V(Au)[0] (next to 6 Ag and 6 Au) in tetragonal Au2Ag in I4_1/amd (24-atom host supercell) was studied in HSE06, where its DOS near EF (about ±0.4 eV) equals 0.267 states/eV per atom.

Within HSE06, trigonal CuPd6AuSn4 in P-3m1 is found to have a DOS near EF (about ±0.4 eV) of 0.272 states/eV per atom.

Bi(Sn) in orthorhombic Sr5Pd2Sn in Fmmm (substituted fraction x = 1/4) was studied in r2SCAN+SOC, where its DOS near EF (about ±0.4 eV) equals 0.587 states/eV per atom.

B2 PdCu in Pm-3m was studied in LDA, where its DOS near EF (about ±0.4 eV) equals 1.130 states/eV per atom.